We ran r2SCAN meta-GGA on Ba$_4$CuAu$_3$As$_4$ [Imm2, #44] and found that its mixing enthalpy with respect to P63/mmc BaCuAs and P63/mmc BaAuAs is 5.301 meV per atom.